DFT results

Boltzmann equation in r2SCAN gives scheelite-type PrAsO₄ an off-diagonal share of the lattice thermal conductivity at 300 K from r2SCAN Boltzmann transport of 2.84 %, a max-to-min anisotropy ratio of the phonon thermal conductivity at 300 K from r²SCAN BTE calculations of 1.37, a smallest principal value of the lattice thermal conductivity tensor at 300 K from the Boltzmann transport equation with r²SCAN of 6.63 W/(m·K), a mean phonon Γ/ω at 300 K (r2SCAN BTE) of 1.19 %, an average κ_L at 300 K (BTE, r2SCAN) of 8.28 W/(m·K) and an average lattice thermal conductivity at 300 K for a grain size of 20 nm (r2SCAN) of 3.38 W/(m·K).
strained cells' levels (r2SCAN, without spin-orbit coupling) gives rhombohedral AlZnSbTe in R3m, rhombohedral an electron deformation potential of 3.5 eV.